First-principles data

* YZrNi<sub>2</sub>Si<sub>2</sub> [P-6m2]: r²SCAN r2SCAN resistivity of a square wire of width 8 nm at 300 K 39.5 micro-ohm cm
* diiridium phosphide [Fm-3m]: r²SCAN r2SCAN resistivity of a square wire of width 8 nm at 300 K 13.1 micro-ohm cm